DFT results

Within TPSS, FeB-type TiSi [Pnma] (+2.4% biaxial strain in the (100) plane) is found to have an electronic density of states near the Fermi level (within about 0.2 eV) of 0.317 states/eV per atom.
Sc5InN6 [C2/m] was studied in MACE-MPA-0 (machine-learned potential), where its Voigt–Reuss–Hill shear modulus equals 138.4 GPa and its modulus of elasticity (Hill average) equals 333.0 GPa.
Within PBEsol, Al2C3Zr5 [R-3m] is found to have an electronic density of states near the Fermi level (within about 0.2 eV) of 0.309 states/eV per atom, a Voigt–Reuss–Hill shear modulus of 105.0 GPa, a modulus of elasticity (Hill average) of 253.1 GPa, a C11 of 303.2 GPa, a C12 of 73.98 GPa and a C13 of 72.55 GPa.
Within LDA+SOC, ordered W0.75Mo0.25Te2 [Pm] (+2.25% uniaxial strain along [001]) is found to have a calculated VBM–CBM gap of 0.00 eV.